r2SCAN+rVV10 predicts that W(110) on top of zircon-type HfSiO₄(100) (remark: this method failed a lab check: a work of adhesion's change between two substrates) has a work of separation of 1.52 J/m², a work of adhesion (at most twice the metal's surface energy) of 1.52 J/m² and a contact angle of 128 degrees. r2SCAN+rVV10 gives cubic ScSe(100) deposited on orthorhombic SrNbO₃(010) a work of separation of 1.81 J/m², a shortest distance across of 2.17 Å and a contact potential of 0.914 eV. r2SCAN+rVV10 predicts that orthorhombic perovskite NaMgF₃(001) deposited on orthorhombic GdAlO₃(100), lattice match 2 has a work of separation of 2.35 J/m², a shortest distance across of 1.98 Å and an interface dipole of -0.548 eV. r2SCAN+rVV10 predicts that W(110) on top of anti-CdI2-type Nb₂C(0001) has a work of separation of 5.67 J/m², a work of adhesion (at most twice the metal's surface energy) of 5.67 J/m², a contact angle of 63.3 degrees and a spacing of 2.41 Å. r2SCAN+rVV10 gives cubic CrN(100) deposited on orthorhombic BaSiO₃(001) a work of separation of 0.909 J/m², a shortest distance across of 2.07 Å and an interface dipole of 1.70 eV. r2SCAN+rVV10 predicts that cubic Cu₃TaSe₄(100) deposited on TiO₂(112) [I4₁/amd] has a work of separation of 0.360 J/m², a shortest distance across of 1.89 Å and an interface dipole of 0.156 eV. r2SCAN+rVV10 gives W(110) on MoN(10−11) (δ-MoN structure) a work of separation of 5.09 J/m², a work of adhesion (at most twice the metal's surface energy) of 5.09 J/m², a contact angle of 72.5 degrees and a spacing of 1.99 Å. r2SCAN+rVV10 gives P42/mnm TiO2(110) on P42/mnm MgF2(110) a work of separation of 1.74 J/m², a shortest distance across of 2.03 Å and an interface dipole of -0.421 eV.